DFT results

PET-OMat-S (machine-learned potential) predicts that Cd2Hg2Zn2Se3S3 (space group Pc) (superlattice, 2/2 stacking) has a mean atomic volume of 26.1 Å³ per atom.